Computed values

1. adsorbed CH3CCH on Al-terminated NiAl(100): detailed balance with unit sticking on RPBE//rev-vdW-DF2 (remark: the same calculation in rev-vdW-DF2 missed its lab check on binding energies) log10 of the desorption rate constant in s⁻¹ at 200 °C -4.8, log10 of the desorption rate constant in s⁻¹ at 300 °C -0.9, log10 of the desorption rate constant in s⁻¹ at 400 °C 1.8
2. adsorbed CH3CCH on Al-terminated Ni2Al3(10-11): detailed balance with unit sticking on r²SCAN+rVV10//rev-vdW-DF2 (remark: the same calculation in rev-vdW-DF2 missed its lab check on binding energies) log10 of the desorption rate constant in s⁻¹ at 200 °C -11.7, log10 of the desorption rate constant in s⁻¹ at 300 °C -6.6, log10 of the desorption rate constant in s⁻¹ at 400 °C -3.0
3. AlH2(CH3) on Al/Cu-terminated θ-CuAl2(101): detailed balance with unit sticking on RPBE//rev-vdW-DF2 (remark: the same calculation in rev-vdW-DF2 missed its lab check on binding energies) log10 of the desorption rate constant in s⁻¹ at 200 °C 5.8, log10 of the desorption rate constant in s⁻¹ at 300 °C 7.8, log10 of the desorption rate constant in s⁻¹ at 400 °C 9.1
4. SiH3F on the Ni/Si-terminated NiSi(010) surface (b < a < c setting): detailed balance with unit sticking on r²SCAN+rVV10//rev-vdW-DF2 (remark: the same calculation in rev-vdW-DF2 missed its lab check on binding energies) log10 of the desorption rate constant in s⁻¹ at 200 °C 5.1, log10 of the desorption rate constant in s⁻¹ at 300 °C 7.1, log10 of the desorption rate constant in s⁻¹ at 400 °C 8.5
5. Al(CH3CH(CH2)CH3)2F adsorbed on the aluminum-terminated (110) face of D0₂₃-type ZrAl3: detailed balance with unit sticking on rev-vdW-DF2 (remark: this method missed its lab check on binding energies; some starts fell apart, so it may be short-lived) log10 of the desorption rate constant in s⁻¹ at 200 °C 0.6, log10 of the desorption rate constant in s⁻¹ at 300 °C 3.7, log10 of the desorption rate constant in s⁻¹ at 400 °C 5.9
6. CH3CH(CH3)NH2* on Al/Cu-terminated η2-CuAl(001), Miller indices in the b < c < a setting: detailed balance with unit sticking on rev-vdW-DF2 (remark: this method missed its lab check on binding energies) log10 of the desorption rate constant in s⁻¹ at 200 °C 2.7, log10 of the desorption rate constant in s⁻¹ at 300 °C 5.1, log10 of the desorption rate constant in s⁻¹ at 400 °C 6.8